At the r2SCAN ΔSCF on r2SCAN+rVV10 geometries level, a Cl atom (bonded to Al of the surface) of reacted HCl (split into Cl (on Al) and H (on O)) on a-Al2O3 with OH coverage of 7.2 nm⁻² (coverage 0.90 per nm²) (remark: its lab check passed, but had no case like this; one small patch, and a learned potential made the glass; the surface is metastable, as it has a lower form; other products may be lower) shows a Cl 2p3/2 core-level binding energy (CLBE, from the surface's pre-adsorption vacuum level, aligned to one measured peak) of 204.10 eV.
According to PBEsol ΔSCF on r2SCAN+rVV10 geometries, a Cl atom (in Cl4W; bonded to W; Cl-W 2.29 Å; one of 2 alike) of the adsorbed product of the step O-H* + WCl5 → O-WCl4* + HCl on OH-terminated α-cristobalite SiO2(101) bearing 4.9 single Si–OH groups per square nanometer (coverage 0.61 per nm²) (remark: its lab check passed, but had no case like this; the product may have lower forms) has a Cl 2p3/2 core-level binding energy (CLBE, from the surface's pre-adsorption vacuum level, aligned to one measured peak) of 204.89 eV.
According to PBEsol ΔSCF on r2SCAN+rVV10 geometries, a Cl atom (bonded to Si of the surface; one of 2 alike) of reacted Cl2 (split into 2 × Cl (on Si)) on p(2×2) asymmetric-dimer reconstruction of clean Si(100) (coverage 0.85 per nm²) (remark: other products may be lower) has a Cl 2p3/2 core-level binding energy (CLBE, from the surface's pre-adsorption vacuum level, aligned to one measured peak) of 203.92 eV.
At the RPBE ΔSCF on r2SCAN+rVV10 geometries level, a Cl atom (bonded to Sn) of intact adsorbed SnCl4 on clean (110) surface of RuAl (coverage 1.00 per nm²) (remark: its lab check passed, but had no case like this; partly dissociated, with a bond stretched by over 18%; at best metastable, as a reacted form is lower; a charge-transfer final state, so the main line may lie higher) shows a Cl 2p3/2 core-level binding energy (CLBE, Fermi-level reference, aligned to one measured peak) of 198.03 eV.
At the PBEsol ΔSCF on r2SCAN+rVV10 geometries level, a Cl atom (bonded to Mo, and to Hf of the surface; Cl-Mo 2.46 Å, Cl-surface Hf 2.72 Å) of intact adsorbed MoOCl4 on hydroxylated monoclinic HfO2(-111) surface (2.3 terminal OH/nm², 2.3 bridging OH/nm²) (coverage 0.76 per nm²) (remark: its lab check passed, but had no case like this; partly dissociated, with a bond stretched by over 18%; a bond of the surface opens) shows a Cl 2p3/2 core-level binding energy (CLBE, from the surface's pre-adsorption vacuum level, aligned to one measured peak) of 203.81 eV.